Computed values

Within r2SCAN, the (10-10) surface of In5GaN6 (P31m) (10.4 Å film) is found to have a surface energy γ of 1.6 J/m^2.